Computed values

Within DFT-LDA, the point defect Ag_Cu (site 1 of 4) in Cu8Mg3Y in Cm, No. 8 (sublattice concentration 1/24) is found to have an electronic DOS in a window of about ±0.4 eV centered on the Fermi energy of 0.452 states/eV per atom.

HfTiCu3 in P4/nmm was studied in DFT (PBEsol), where its calculated energy gap equals 0.00 eV.

The neutral point defect Ta_Si in CoSiTa4 in I422, No. 97 (24-atom cell, chemical potentials of the pure elements) was studied in PET-OMat-S (machine-learned potential), where its formation enthalpy equals 3.73 eV.

Within r2SCAN meta-GGA, cubic STO is found to have a bulk modulus of 191 GPa. Experimentally, SrTiO3 (Pm-3m) has a bulk modulus of 174.1 GPa (perovskite, cubic, 298 K, adiabatic, from single-crystal elastic constants, ultrasonic pulse).

The neutral point defect V_N (site 8 of 8) in N6Zn in C2, No. 5 (42-atom cell, Zn-rich growth conditions) was studied in DFT-LDA (remark: doubtful: it includes the strain energy of another functional's geometry), where its formation enthalpy equals 0.69 eV.

Within r2SCAN meta-GGA, O2SW in P4/mmm, No. 123 is found to have a bulk modulus of 185 GPa.

Within HSE06 hybrid DFT, the point defect Cs_K in AuKS3 in C2/c, No. 15 (sublattice concentration 1/6) is found to have a substitution energy of -0.17 eV.

The point defect Zn_Au in A15 AuV3 in Pm-3n, No. 223 (sublattice concentration 1/8) was studied in r2SCAN meta-GGA, where its lattice parameter a equals 4.827 Å, its average distance from the dopant site to its 12 nearest neighbors equals 2.631 Å and its relative change in volume per atom equals -0.833 %.

The (1 0 0) surface of F5Rb2Ti in Immm, No. 71 (10.0 Å thin film) was studied in DFT (PBEsol), where its electron affinity (EA) equals 1.48 eV.

Within r²SCAN+rVV10, the (1 1 0) surface of Co2Rb2RhS4 in Fmmm, No. 69 (7.4 Å thin film) is found to have a largest local magnetic moment (spin contribution) of 1.756 μ_B.

Within SG4, the (100) surface of Sr2Pd2Ga in Fdd2 (7.6 Å film) is found to have an electronic DOS in a window of about ±0.2 eV centered on the Fermi energy of 0.735 states/eV per atom.

Within r2SCAN meta-GGA, the point defect Bi_Ge in a sheet of Ge2PtSe2Te2 (sublattice concentration 1/10) is found to have an electron work function of 5.21 eV.